Computed values

With r2SCAN, we obtain for Sr2PdGa3 (space group Pmm2) a G of 22.0 GPa, a Young's modulus E of 57.5 GPa, a Poisson's ratio σ of 0.31, a mass per unit volume of 5.40 g/cm3, a bulk modulus of 45.8 GPa and a universal anisotropy of 0.79.
Calculations on MgIrO4 (space group P21/c) with r2SCAN yield a G of 78.7 GPa, a Young's modulus E of 204 GPa, a Poisson's ratio σ of 0.30, a mass per unit volume of 7.18 g/cm3, a bulk modulus of 166 GPa and a universal anisotropy of 3.0.
Calculations on Sr2Pt8Ge (space group Amm2) with r2SCAN yield a G of 54.9 GPa, a Young's modulus E of 147 GPa, a Poisson's ratio σ of 0.34, a mass per unit volume of 14.3 g/cm3, a bulk modulus of 153 GPa and a universal anisotropy of 0.12.
With r2SCAN, we obtain for Mn13Fe2 (space group P-1) a G of 60.5 GPa, a Young's modulus E of 146 GPa, a Poisson's ratio σ of 0.21, a mass per unit volume of 6.48 g/cm3, a bulk modulus of 84.4 GPa and a universal anisotropy of 1.9.
Calculations on Sm2Ru2O7 (space group Fd-3m) with r2SCAN yield a G of 90.8 GPa, a Young's modulus E of 237 GPa, a Poisson's ratio σ of 0.31, a mass per unit volume of 7.50 g/cm3, a bulk modulus of 206 GPa and a universal anisotropy of 0.00.
Calculations on MoPt6Zn (space group P4/mmm) with r2SCAN yield a G of 97.4 GPa, a Young's modulus E of 259 GPa, a Poisson's ratio σ of 0.33, a mass per unit volume of 18.4 g/cm3, a bulk modulus of 255 GPa and a universal anisotropy of 0.26.
With r2SCAN, we obtain for LaTiTaIr2 (space group I-4m2) a G of 48.2 GPa, a Young's modulus E of 131 GPa, a Poisson's ratio σ of 0.36, a mass per unit volume of 12.1 g/cm3, a bulk modulus of 155 GPa and a universal anisotropy of 0.40.
With r2SCAN, we obtain for Hf4PdCu (space group P4/mmm) a G of 51.1 GPa, a Young's modulus E of 136 GPa, a Poisson's ratio σ of 0.33, a mass per unit volume of 12.9 g/cm3, a bulk modulus of 135 GPa and a universal anisotropy of 2.0.